First-principles data

At the r2SCAN meta-GGA level, Rb₂HgGeSe₄ (#82) shows a mean electron mass of 0.33 m_e.
According to DFT-LDA, InSeO₃F (#11) has a mean electron mass of 0.57 m_e.